First-principles data

rock-salt CdS (+4.5% [001] uniaxial strain, lateral dimensions fixed) was studied in PET-OMAD-S (machine-learned potential), where its elastic strain energy equals 14.06 meV/atom and its uniaxial stress (tension positive) equals 4.656 GPa.